G0W0 from r2SCAN predicts that I7Tl [P2/m] (start: r²SCAN) has a smallest vertical quasi-particle gap at the G₀W₀ level with an r²SCAN reference of 1.88 eV and a ΔEg (direct minus fundamental, G0W0 from r²SCAN) of 0.21 eV.
G0W0 from r2SCAN gives B8CaO16Sr3 [P1] a smallest vertical quasi-particle gap at the G₀W₀ level with an r²SCAN reference of 9.70 eV and a ΔEg (direct minus fundamental, G0W0 from r²SCAN) of 0.00 eV.
G0W0 from r2SCAN gives Na3LiBe2F8 [P-3m1] a smallest vertical quasi-particle gap at the G₀W₀ level with an r²SCAN reference of 12.66 eV and a ΔEg (direct minus fundamental, G0W0 from r²SCAN) of 0.05 eV.
G0W0 from r2SCAN gives RaSrHf2O6 [Imm2] (start: r²SCAN) a smallest vertical quasi-particle gap at the G₀W₀ level with an r²SCAN reference of 6.06 eV and a ΔEg (direct minus fundamental, G0W0 from r²SCAN) of 0.03 eV.